First-principles data

* nitrogen at the Σ5 [001](210) symmetrical tilt grain boundary in fcc iridium, with 1.21 solute atoms per square nanometre: r2SCAN (remark: this method missed its lab check) minimum segregation energy over all sites, relative to the most stable bulk Ir site (negative if bound) -1.22 eV